First-principles data

Calculations on In on Al's site near the interface of amorphous Al2O3 on amorphous InGa3Zn2O8 (2.3 Å into the amorphous Al2O3 from interface 2, at a site bonded to 4 O) with HSE (remark: one site in one model; involves a charge at which the stack's own anions bond to each other; this method missed its lab check) yield an effective electron correlation energy, U_eff, of the defect in charge state +1 of -0.28 eV.
With HSE, we obtain for O_i point defect near the interface of a-ZrO2 on a-Al2O3 (interface 1, 4.3 Å into a-ZrO2, charge +2: bonded to 1 O + 2 Zr, charge -2: bonded to 3 Zr) (remark: one site in one model; includes a wider rearrangement of the stack; the defect moves or rebonds away from this site; its depth differs with its charge; this method missed its lab check) an effective electron correlation energy, U_eff, of the defect in charge state +1 of -0.05 eV.
Calculations on C_i near the SiO2/4H-SiC(1-100) interface (interface 2, 1.2 Å into a-SiO2, charge +2: bonded to 1 C + 3 Si, charge -2: bonded to 4 Si) with TASK (remark: one site in one model; includes a wider rearrangement of the stack; its rebonding leaves an atom further out short of a bond; the defect moves or rebonds away from this site; not converged with the cell's size; its depth differs with its charge; the same calculation in HSE06 missed its lab check) yield an effective electron correlation energy, U_eff, of the defect in charge state +1 of 1.30 eV.
Calculations on Mo_Al near the interface of monolayer MoS2 capped with amorphous Al2O3 (layer: amorphous Al2O3, distance from interface 1: 2.3 Å, bonded atoms: 4 O) with TASK (remark: one site in one model; includes a wider rearrangement of the stack; not converged with the cell's size; a broken-symmetry spin state; its depth differs with its charge; the same calculation in HSE06 missed its lab check) yield an effective electron correlation energy, U_eff, of the defect in charge state 0 of 1.06 eV.